Computed values

Compound & Space group & Case & Functional & Remark & Result \\
\hline
intermetallic YGa6 & P4/nbm & r2SCAN lattice parameters and atomic positions & PBEsol & - & mean Fermi velocity v_F 10.3 ×10⁵ m/s \\
CH3NH2 adsorbed on Si-terminated PtSi(011) (axes b < a < c) & - & - & rev-vdW-DF2 & this method missed its lab check & surface binding energy of the adsorbate, E_b (negative if bound) -1.51 eV; formation energy w.r.t. CH4(g) + NH3(g) + H2(g) -0.47 eV \\
silicon & - & complex of Pt on a lattice site and As on a lattice site (PtSi–AsSi), charge -1, spin 1, about C3v symmetry, nucleus: Si with 4 Si at 2.36 to 2.37 Å, 3.8 Å from the atom with the most spin, mean of 6 alike & PBEsol on HSE06 geometries & the ground state is unsure; sensitive to the k-mesh; rough, as it's sensitive to the k-mesh; the isotropic part lacks core polarization & ²⁹Si Fermi contact term -9.81 MHz; ²⁹Si anisotropic HFCC A_aniso (A∥ = A_iso + 2A_aniso) -0.99 MHz \\
SiOCH, modeled as methylated amorphous SiO2 with 2.8 Si-CH3 and 1.4 OH per nm² & - & reaction [C2H3O2]* + Ru(EtCp)(dmpd) → dmpd* + [C2H3O2]Ru(EtCp) (Ru(EtCp)(dmpd) = (2,4-dimethylpentadienyl)(ethylcyclopentadienyl)ruthenium) at a full inhibitor layer of acetic acid (bound by AcOH + OH* → C2H3O2* + H2O; 0.7 per nm²), A = 1.45 nm², P = 10 Pa & transition-state theory on optB88-vdW//r²SCAN+rVV10 & not checked against measurements; a higher saddle may lie on the way; from a constrained structure, not a true saddle; one patch of a glass that a learned potential made; the slab may have a lower form; with estimated vibrations & log10 k_fwd (k_fwd in s⁻¹, adsorbed reactant) at 250 °C -24.2 \\
CuAu-ordered AlGaAs2 & P-4m2 & Hf substitutional on Ga (HfGa), alloy with an ordered atomic arrangement & HSE06 & spin-orbit coupling matters here, and is left out; less sure for a partly filled d or f shell; this method missed its lab check & (0/+) thermodynamic transition level above the valence band edge 1.46 eV; (0/+) thermodynamic transition level below the conduction band edge 0.39 eV \\
fully strained Al0.25Ga0.75N epilayer on GaN(0001) & - & N atom (bonded to 1 H at 1.00 Å, 1 Al at 1.91 Å and 2 Ga at 1.97 Å; bonded to the added H; 3.9 Å into the Al0.25Ga0.75N from the interface at the N face (000-1) of GaN) at interstitial H (charge +1; 4.9 Å into the Al0.25Ga0.75N from the interface at the N face (000-1) of GaN) in a stack & r²SCAN ΔSCF on HSE06 geometries & atoms' shifts narrowly missed their lab check; one small model of the interface; the alloy is an ordered stand-in & ΔBE (N 1s, same atom, with defect minus without) 1.30 eV \\
the reactant complex of the gas-phase oxidative addition Rh(C2H4)(acac) + SiH2Cl2 → RhH(SiHCl2)(C2H4)(acac) & - & singlet; acac: acetylacetonate & ωB97X-D3(BJ) & - & molar entropy at 298 K and 1 bar referenced to the isolated reactants -175.1 J/(mol K); d(Rh–Cl) of the additional bond between the reactants 2.36 Å; Rh–Cl Mayer BO (additional inter-reactant bond) 0.46; d(O–Si) of the additional bond between the reactants 2.17 Å; O–Si Mayer BO (additional inter-reactant bond) 0.28; net charge of the first reactant fragment from Hirshfeld population analysis 0.04 e \\
HfSiO4 & I41/amd & Al on Si's site, charge 0, spin 1/2, about Cs symmetry & PBEsol on HSE06 geometries & a lower, rearranged state exists & total aluminum spin population -0.01 electrons; total hafnium spin population -0.03 electrons; total oxygen spin population 1.04 electrons; total silicon spin population -0.01 electrons \\